Simulation summary

- diamond cubic Si [Fd-3m], N on Si's site next to interstitial O, charge 0, C1 symmetry, local vibrational mode: the 2nd highest of 4: DFT (r2SCAN) harmonic wavenumber 760 cm-1, harmonic wavenumber (64-site cell, one k-point) 751 cm-1, harmonic wavenumber (¹⁵N in place of ¹⁴N at the defect's N) 740 cm-1
- low quartz (silica), C_Si–C_O center, charge +1, C1 symmetry, local vibrational mode: the highest of 3: PBEsol at r2SCAN's lattice (remark: its lab check passed, but had no case like this) harmonic wavenumber 1482 cm-1